We ran GGA-PBE on a neutral Sn antisite on the Ge site (Sn$_{Ge}$) in SnGeO$_4$ [No. 65] (24-site supercell, all Δμ = 0 relative to the elemental phases) and found that its defect formation energy is 0.00 eV.

We ran GGA-PBE on a neutral missing Zn atom (v$_{Zn}$) (site 1 of 2) in ZnCdMg$_2$O$_4$ [No. 8] (32-site supercell, all Δμ = 0 relative to the elemental phases) and found that its defect formation energy is 4.36 eV.

When a neutral As antisite on the Al site (As$_{Al}$) (site 3 of 3) in Al$_3$Ga$_2$P$_4$As [No. 8] (30-site supercell, all Δμ = 0 relative to the elemental phases) is calculated with PET-OMat-S+D3(BJ) (machine-learned potential), the defect formation energy is 2.58 eV.

When a neutral S vacancy (site 4 of 5) in TaMo3S5Te3 [Pm] (24-atom cell, from the pure elements) is calculated with PET-OMat-S (machine-learned potential) (remark: doubtful: it includes the strain energy of another functional's geometry), the defect formation energy is 2.63 eV.

We ran GGA-PBEsol on a neutral P antisite on the As site (P$_{As}$) in GaInPAs [No. 25] (32-site supercell, all Δμ = 0 relative to the elemental phases) and found that its defect formation energy is -0.11 eV.

When a neutral P antisite on the Ga site (P$_{Ga}$) in gallium(III) phosphide (32-atom supercell, Ga-rich conditions) is calculated with SCAN (remark: doubtful: it includes the strain energy of another functional's geometry), the defect formation energy is 4.15 eV.

When a neutral missing Ga atom (v$_{Ga}$) (4-fold site) in Ga$_3$K$_2$ [No. 139] (30-atom supercell, K-rich conditions) is calculated with LDA, the defect formation energy is 0.92 eV.

When a neutral missing Ge atom (v$_{Ge}$) (site 3 of 5) in SiGe$_5$N$_8$ [No. 9] (28-site supercell, all Δμ = 0 relative to the elemental phases) is calculated with PET-OMat-S (machine-learned potential), the defect formation energy is 8.87 eV.

We ran GGA-PBE on a neutral native Ge interstitial (Ge$_{i}$) in Si$_5$C$_3$Ge$_2$ [No. 8] (30-site supercell, all Δμ = 0 relative to the elemental phases) and found that its defect formation energy is 4.53 eV.

When a neutral native Al interstitial (Al$_{i}$) in AlInPAs [No. 6] (24-site supercell, all Δμ = 0 relative to the elemental phases) is calculated with MACE-MPA-0 (machine-learned potential), the defect formation energy is 2.13 eV.

When a neutral O vacancy (site 1 of 3) in Sn3GeO8 [C2/m] (36-atom cell, from the pure elements) is calculated with MACE-MPA-0 (machine-learned potential), the defect formation energy is 3.77 eV.

We ran r²SCAN on a neutral missing Si atom (v$_{Si}$) (next to 1 C) in Si$_3$C [No. 166] (32-atom supercell, Si-rich conditions) and found that its defect formation energy is 0.42 eV.

We ran GGA-PBE on a neutral S vacancy (site 1 of 3) in HfSnS3Se [P3m1] (24-atom cell, from the pure elements) (remark: doubtful: it includes the strain energy of another functional's geometry) and found that its defect formation energy is 1.41 eV.

We ran GGA-PBEsol on a neutral missing O atom (v$_{O}$) (4-fold site) in pyrochlore cadmium pyroantimonate (44-site supercell, all Δμ = 0 relative to the elemental phases) and found that its defect formation energy is 3.36 eV.

When a neutral missing W atom (v$_{W}$) in Ni$_3$W$_2$Si Laves phase (36-site supercell, all Δμ = 0 relative to the elemental phases) is calculated with GGA-PBE, the defect formation energy is 2.83 eV.

When a neutral Al antisite on the Ga site (Al$_{Ga}$) (site 1 of 2) in AlGaInN$_3$ [No. 156] (36-site supercell, all Δμ = 0 relative to the elemental phases) is calculated with GGA-PBEsol, the defect formation energy is -1.69 eV.

When a neutral missing Pt atom (v$_{Pt}$) in PtHfSe$_2$Te$_2$ [No. 156] (24-site supercell, all Δμ = 0 relative to the elemental phases) is calculated with r2SCAN+D3(BJ), the defect formation energy is 3.49 eV.

When a neutral Si vacancy (next to 1 Si and 3 Sn) in Si2GeSn [P3m1] (36-atom cell, from the pure elements) is calculated with PET-OMat-S (machine-learned potential), the defect formation energy is 1.51 eV.

We ran r²SCAN on neutral Li in an interstitial position (Li$_{i}$) in AlIn$_4$AsP$_4$ [No. 8] (30-site supercell, all Δμ = 0 relative to the elemental phases) and found that its defect formation energy is 0.27 eV.

We ran PBE+D3 on a neutral missing Si atom (v$_{Si}$) (site 4 of 7) in SnSi$_7$C$_8$ [No. 6] (32-site supercell, all Δμ = 0 relative to the elemental phases) (remark: doubtful: it includes the strain energy of another functional's geometry) and found that its defect formation energy is 7.00 eV.

We ran SevenNet-l3i5 (machine-learned potential) on a neutral missing Ta atom (v$_{Ta}$) in WTaC$_2$ [No. 25] (32-site supercell, all Δμ = 0 relative to the elemental phases) and found that its defect formation energy is 3.95 eV.

When a neutral missing S atom (v$_{S}$) (site 2 of 2) in GeSSe [No. 156] (24-site supercell, all Δμ = 0 relative to the elemental phases) is calculated with PBE+D3, the defect formation energy is 0.99 eV.

When a neutral native As interstitial (As$_{i}$) in WZ aluminum arsenide (36-atom supercell, Al-rich conditions) is calculated with LDA (remark: doubtful: it includes the strain energy of another functional's geometry), the defect formation energy is 3.51 eV.

When a neutral Te antisite on the Nb site (Te$_{Nb}$) in NbWSe$_3$Te [No. 156] (24-site supercell, all Δμ = 0 relative to the elemental phases) is calculated with rev-vdW-DF2, the defect formation energy is 4.24 eV.